DFT results

Crystal & Symmetry & Functional & Mixing enthalpy with respect to P4mm Rb$_2$In$_2$PbSn and P4mm K$_2$In$_2$PbSn [meV per atom] \\
\hline
In$_2$KPbRbSn & Imm2 & MS-PBEl & 1.267 \\